Simulation summary

a single Zr adatom at a close-packed step of fcc Co(100) by RPBE (remark: the same calculation in r2SCAN+rVV10 missed its lab check on barriers) -> hop barrier on the terrace at the top of the step 0.349 eV, hop barrier for an adatom attached at the step's foot, moving along the step 0.152 eV, step-descent barrier by hopping, from the upper step edge 0.984 eV, saddle-point energy for hopping down the step relative to the terrace-diffusion saddle point 0.761 eV, E_a for step descent by exchange (initial state at the upper step edge) 0.484 eV, ESB for descent by exchange (descent transition state relative to terrace transition state) 0.261 eV
a single Bi adatom at a B step (with a triangular microfacet) of Ir(111) by RPBE (remark: the same calculation in r2SCAN+rVV10 missed its lab check on barriers) -> hop barrier on the terrace at the top of the step 0.236 eV, hop barrier for an adatom attached at the step's foot, moving along the step 0.533 eV, step-descent barrier by hopping, from the upper step edge 0.541 eV, saddle-point energy for hopping down the step relative to the terrace-diffusion saddle point 0.129 eV